Computed values

We ran r2SCAN + Boltzmann transport with a constant relaxation time on Ni2B [I4/mcm, No. 140] (relaxed using the r2SCAN functional) (remark: this method missed its lab check on Hall coefficients for a constant mean free path) and found that its weak-field ordinary Hall coefficient at 295 K with the magnetic field along the a axis is 1.25 ×10⁻¹⁰ m³/C, its ordinary Hall resistivity per unit field ρH/B at 295 K for weak B along c (negative for electron-like conduction) is -0.710 ×10⁻¹⁰ m³/C and its orientation-averaged normal Hall coefficient at 295 K (low field, negative for n-type conduction) is 0.597 ×10⁻¹⁰ m³/C. We ran PBEsol + Boltzmann transport with electron-phonon scattering on fluorite-type PtSn2 [Fm-3m] (remark: the same calculation in r2SCAN missed its lab check on Hall coefficients for a constant mean free path) and found that its ordinary low-field Hall coefficient RH at 295 K (negative for electrons) is 2.53 ×10⁻¹⁰ m³/C and its μ_Hall (T = 295 K, e-ph scattering only) is 22 cm2/V·s. When Ca3Au [Pnma, No. 62] (r²SCAN meta-GGA geometry, axes labelled b, a, c from longest to shortest) is calculated with PBEsol + Boltzmann transport with a constant relaxation time (remark: the same calculation in r2SCAN missed its lab check on Hall coefficients for a constant mean free path; a component's sign depends on the scattering that is assumed), the weak-field ordinary Hall coefficient at 295 K with the magnetic field along the a axis is 5.49 ×10⁻¹⁰ m³/C, the normal Hall coefficient at 295 K (low field along b, negative for n-type conduction) is 2.62 ×10⁻¹⁰ m³/C, the ordinary Hall resistivity per unit field ρH/B at 295 K for weak B along c (negative for electron-like conduction) is 6.90 ×10⁻¹⁰ m³/C and the orientation-averaged normal Hall coefficient at 295 K (low field, negative for n-type conduction) is 5.00 ×10⁻¹⁰ m³/C. We ran r2SCAN+SOC + Boltzmann transport with a constant relaxation time on β1-Mg3In (relaxed using the r2SCAN functional) (remark: the same calculation in r2SCAN missed its lab check on Hall coefficients for a constant mean free path) and found that its weak-field ordinary Hall coefficient at 295 K with the magnetic field along the a axis is 0.856 ×10⁻¹⁰ m³/C, its ordinary Hall resistivity per unit field ρH/B at 295 K for weak B along c (negative for electron-like conduction) is -1.32 ×10⁻¹⁰ m³/C and its orientation-averaged normal Hall coefficient at 295 K (low field, negative for n-type conduction) is 0.130 ×10⁻¹⁰ m³/C. When LaCu4P3 [P4/nmm] (r2SCAN structure) is calculated with HSE06 + Boltzmann transport with a constant mean free path (remark: the same calculation in r2SCAN missed its lab check; a component's sign depends on the scattering that is assumed), the weak-field ordinary Hall coefficient at 295 K with the magnetic field along the a axis is 17.4 ×10⁻¹⁰ m³/C, the ordinary Hall resistivity per unit field ρH/B at 295 K for weak B along c (negative for electron-like conduction) is 6.89 ×10⁻¹⁰ m³/C and the orientation-averaged normal Hall coefficient at 295 K (low field, negative for n-type conduction) is 13.9 ×10⁻¹⁰ m³/C. When PdGa [P213, No. 198] is calculated with r2SCAN + Boltzmann transport with electron-phonon scattering (remark: this method missed its lab check on Hall coefficients for a constant mean free path), the ordinary low-field Hall coefficient RH at 295 K (negative for electrons) is 1.58 ×10⁻¹⁰ m³/C and the μ_Hall (T = 295 K, e-ph scattering only) is 11 cm2/V·s. When LiPt2 [Fd-3m, No. 227] (relaxed using the r2SCAN functional) is calculated with r2SCAN+SOC + Boltzmann transport with a constant relaxation time (remark: the same calculation in r2SCAN missed its lab check on Hall coefficients for a constant mean free path), the ordinary low-field Hall coefficient RH at 295 K (negative for electrons) is 2.58 ×10⁻¹⁰ m³/C. We ran LAK + Boltzmann transport with a constant relaxation time on CaPtGa [Pnma] (r2SCAN structure, axes b < a < c) (remark: the same calculation in r2SCAN missed its lab check on Hall coefficients for a constant mean free path; the mean Hall coefficient's sign depends on the scattering that is assumed; so anisotropic that a polycrystal's value can lie far from the mean) and found that its weak-field ordinary Hall coefficient at 295 K with the magnetic field along the a axis is 1.92 ×10⁻¹⁰ m³/C, its normal Hall coefficient at 295 K (low field along b, negative for n-type conduction) is -0.352 ×10⁻¹⁰ m³/C, its ordinary Hall resistivity per unit field ρH/B at 295 K for weak B along c (negative for electron-like conduction) is 0.935 ×10⁻¹⁰ m³/C and its orientation-averaged normal Hall coefficient at 295 K (low field, negative for n-type conduction) is 0.833 ×10⁻¹⁰ m³/C.